DFT results

NV⁻ center in diamond under (−0.5, −0.5, 0)% strain
functional: ΔSCF r2SCAN with transition dipole from the orbitals
radiative time constant τR: 19.3 ns

OV⁰ defect in cubic SiC at a strain of (+0.3, +0.3, 0)%
functional: ΔSCF r2SCAN with transition dipole from the orbitals
radiative time constant τR: 28.0 ns